DFT results

Be4NiO5 in Pmn21 by r²SCAN => incompressibility 219 GPa
SrSnN2 in R-3m by r²SCAN => incompressibility 142 GPa
Co3ZnAl2 in P4/mmm by GGA-PBEsol => incompressibility 193 GPa
L12 HfPt3 in Pm-3m by r²SCAN => incompressibility 252 GPa
Sr8CoBi3N3 in P4/mmm by r2SCAN+rVV10 => incompressibility 48 GPa
norbergite (Mg3SiO4F2) by r²SCAN => incompressibility 122 GPa
CaFeAs2 in P2_1/m by GGA-PBEsol => incompressibility 68 GPa
SbO(AsO4) in C2/c by r²SCAN => incompressibility 85 GPa
Pd5Te in P6_322 by GGA-PBEsol => incompressibility 179 GPa
La6Cr6O17 in C2 by r2SCAN+U => incompressibility 168 GPa
ScGaAl2O6 in Pna2_1 by r²SCAN => incompressibility 174 GPa
Sr3Co2O6 in C2/m by r2SCAN+U => incompressibility 115 GPa
BeAlBO4 in Cmcm by r²SCAN => incompressibility 259 GPa
WMo in Fd-3m by r²SCAN => incompressibility 298 GPa
BaU2O6 in Pbcn by r2SCAN+U => incompressibility 77 GPa
B20 AuBe by r²SCAN => incompressibility 160 GPa
Fe2MoO6 in Cmc2_1 by r2SCAN+U => incompressibility 63 GPa
FeAlB in Cmcm by r²SCAN => incompressibility 180 GPa
KPb4B3N6 in Im-3m by r²SCAN => incompressibility 79 GPa
Ta2Nb6Ge in R-3 by r²SCAN => incompressibility 178 GPa
Cu2SnO4 in I4_1/amd by r2SCAN+U => incompressibility 103 GPa
RaOs2O6 in P2_12_12_1 by r²SCAN => incompressibility 107 GPa
Y2Mn3Ge in R-3m by r²SCAN => incompressibility 67 GPa
TiNbMn4Sb2 in P4/mmm by r²SCAN => incompressibility 70 GPa